Computed values

crystal, symmetry, system, functional, volume per atom [Å³ per atom]
TiRuAl2, F-43m, +0.75% biaxial strain in the (111) plane, r2SCAN meta-GGA, 14.5